When TaRhCoCu intermetallic (F$\bar{4}$3m, cubic) is calculated with HSE, the lowest optical phonon frequency at Γ (imaginary shown as negative) is 169.9 cm^-1.

When molybdenum iron germanide (MoFe$_2$Ge) (Ama2, orthorhombic) is calculated with r²SCAN, the formation energy from the elements is 0.1 eV per atom.